Simulation summary

Formula & Space group & System & Method & Remark & Result \\
\hline
rhombohedral Bi$_2$Se$_3$ & R-3m, no. 166 & Si interstitial & r²SCAN+rVV10 & - & net atomic charge of Si from Bader analysis, defect charge state +4 2.25 e; net atomic charge of Si from Bader analysis, defect charge state +2 1.45 e \\
rutile SnO$_2$(110) after hydroxylation to 4.7 terminal and 4.7 bridging OH per nm² and Br exchange of 0.8 OH per nm² & - & reaction OH(surface) + 1/2 Br2(g) → Br(surface) + 1/2 O2(g) + 1/2 H2(g), cell area 1.29 nm² & RPBE//r²SCAN+rVV10 & not checked against measurements; sensitive to the slab's thickness & mean ΔE$_{rxn}$ from zero up to this coverage 1.52 eV \\
SiH$_3$Cl on tetragonal MoSi$_2$(112), Si-terminated, precovered with C$_6$H$_6$ (1.8 nm⁻²) & - & A = 1.65 nm² & optB88-vdW//rev-vdW-DF2 & the same calculation in rev-vdW-DF2 missed its lab check on clean surfaces; the clean surface's cell may differ in width & shift in adsorption energy vs. the clean surface (positive if weaker) -0.14 eV \\
surface reaction SiH$_2$I_ads → SiHI_ads + H_ads on CoSi$_2$(110), Co/Si termination & - & - & harmonic transition-state theory on optB88-vdW//rev-vdW-DF2 & the same calculation in rev-vdW-DF2 missed its lab check on barriers & log10 of the forward rate constant in s⁻¹ at 200 °C 11.3; log10 of the forward rate constant in s⁻¹ at 300 °C 11.5; log10 of the forward rate constant in s⁻¹ at 400 °C 11.7; log10 k$_b$ (s⁻¹ per site, unit coverages) at 300 °C 12.3 \\